## a-InGaZnO$_4$, Ga atom (bonded to 4 O at 1.84 to 1.88 Å), defect-free, melt-quenched sample 2
LAK on r²SCAN geometries results
remark: such values missed their lab check; a learned potential made the glass
C_Q(⁷¹Ga): -15.1 MHz